Simulation summary

* H-terminated Si(110) (apart from the reaction site), band of the Sn-H stretch of SnH3 bonded to Si (one mode per cell) at the reacting site after the step SnH4(g) → SnH3* + H* (at two bonded surface atoms (bare Si and bare Si)), 1.3 nm² per periodic cell: rev-vdW-DF2 (remark: the product may have lower forms) ⟨d⟩ of the stretching bonds 1.719 Å